DFT results

Q: What does r2SCAN give for LiNO₃ (space group R3̄c)?
A: The elastic tensor component C11 is 111 GPa, the elastic tensor component C12 is 30.5 GPa, the elastic tensor component C13 is 17.2 GPa, the elastic tensor component C33 is 76.2 GPa, the elastic tensor component C44 is 22.6 GPa and the elastic tensor component C14 is 4.5 GPa.

Q: What does r2SCAN give for P₃Zn (space group Pmmn)?
A: The volume is 18.5 Å³ per atom.